Computed values

When C18H12Br4 (P-1) is calculated with HSE06+D3(BJ), the effective mass of electrons is 0.70 m_0.
We ran DFT-PBEsol on Ni3Mn5Fe2 (C2/m) (on the lattice of Fe2Pt5Ni3) (remark: doubtful) and found that its magnetization M is 2.12 μB per atom.
When WTa2B6 (R-3m) (-1% uniaxial strain along [11-20]) is calculated with PET-OMat-S (machine-learned potential), the E_strain is 1.300 meV per atom and the axial stress under uniaxial loading (tensile positive) is -4.468 GPa.
In the lab, unstrained YB6 (Pm-3m) shows a density of 3.72 g/cm³ (288 K). We ran DFT (r2SCAN) on yttrium hexaboride (Pm-3m) (+2% biaxial strain in the (110) plane) and found that its density is 3.643 g/cm3, its mean nearest-neighbour distance is 1.832 angstrom, its shortest B nearest-neighbour distance is 1.634 angstrom, its distance from B to its farthest first-shell neighbor is 1.760 angstrom and its strain perpendicular to the (110) plane is -1.556 %.
When Al2PtCo3Ir2 (Pmmm) (-1% biaxial strain in the (001) plane) is calculated with HISS, the density of states N(E) averaged over approximately EF ± 0.2 eV is 0.222 states/eV per atom, the spin polarisation of the electronic states near the Fermi level is -19.11 % and the maximum site-projected spin moment is 2.188 Bohr magnetons.
We ran DFT (r2SCAN) on Mo2MnMgO8 (P2) (-0.5% biaxial strain in the (010) plane) and found that its magnetization M is 0.42 μB per atom.
We ran HSEsol on GeSn4S2Te3 (I4/mmm) and found that its V/N is 27.1 Å3/atom.
When Ag3TiZr2 (P4/mmm) (on the lattice of Zr2TiZn3) is calculated with hybrid DFT (HSE06), the calculated band gap Eg is 0.00 eV.
We ran hybrid DFT (HSE06) on GaBi2SbTe6 (P1) (remark: doubtful: it includes the strain energy of another functional's geometry) and found that its relative energy taking the Pm atomic ordering with 30% unlike-species pairs as zero is -24.56 meV per atom.
When Y4SeO2 (R-3m) is calculated with r2SCAN+D3(BJ)-ATM, the ΔHf is -2.29 eV per atom.
We ran DFT (r2SCAN) on Pb4Au3Ba2As (P-4m2) and found that its GH is 11.24 GPa, its Young's modulus (Voigt–Reuss–Hill average) is 31.40 GPa, its elastic tensor component C11 is 60.59 GPa, its elastic tensor component C12 is 47.61 GPa, its elastic tensor component C13 is 42.75 GPa and its elastic tensor component C33 is 67.94 GPa.
We ran DFT (LDA) on 1T-platinum diselenide (P-3m1) (+0.5% uniaxial strain along [11-20]) and found that its density of states N(E) averaged over approximately EF ± 0.2 eV is 0.281 states/eV per atom, its average band velocity magnitude at EF is 4.604 10⁵ m/s, its E_strain is 0.175 meV per atom and its axial stress under uniaxial loading (tensile positive) is 0.587 GPa.
We ran DFT (r2SCAN) on monoclinic AgCNS (-0.5% biaxial strain in the (100) plane) and found that its distance from Ag to its farthest first-shell neighbor is 2.125 angstrom and its strain perpendicular to the (100) plane is 0.725 %.
We ran DFT (r2SCAN) on Co2GdGe2 (I4/mmm) (+1.5% shear strain between [001] and [100]) (remark: doubtful) and found that its calculated band gap Eg is 0.00 eV.
We ran DFT-PBEsol on Ni2CuAl5 (Imm2) and found that its V/N is 13.1 Å3/atom.
When SnGaCuSe4 (I-4) (+1% biaxial strain in the (001) plane) is calculated with hybrid DFT (HSE06), the V/N is 25.7 Å3/atom.